According to r²SCAN+rVV10, Hg2Cu3I7 (#20) has a net moment of 0.00 μB/atom.

When TaN (P-62m) is measured, the Young's modulus is 575.65 GPa (ε, 293 K). According to r2SCAN, TaN (P-62m) has a shear modulus of 199 GPa and a Young's modulus of 497 GPa.